DFT results

## Ca2RuNiGe2 in #115
PBEsol+DMFT results
long-time d-shell moment in the paramagnet (maximum over sites): 0.094 Bohr magnetons
maximum equal-time d-shell moment: 1.435 Bohr magnetons

## CaZn2Sb2 in #164
r²SCAN results
formation enthalpy: -0.56 eV atom⁻¹

## Ga4AsSb3 in #121
r²SCAN results
lattice parameter a: 6.026 Å
c lattice constant: 11.99 Å

## ZrCoBC in #129
SevenNet-0 (machine-learned potential) results
single-crystal elastic constant C44: 48.33 GPa
Hill-averaged Poisson ratio: 0.364
polycrystalline longitudinal sound velocity: 6.931 km s⁻¹
transverse elastic wave velocity in the polycrystal: 3.205 km s⁻¹
θD^el: 486.0 K